Simulation summary

| formula | space group | system | theory | result |
|---|---|---|---|---|
| TaAu5 | #38 | Ta-site Mo, substitution level 1/6 | DFT (r2SCAN) | electronic density of states near the Fermi level (within about 0.4 eV) 0.502 states/eV per atom |
| ordered LaPt4CuAl1.5Ga0.5 | #6 | - | PET-OMat-S (machine-learned potential) | E_form -0.85 eV atom⁻¹ |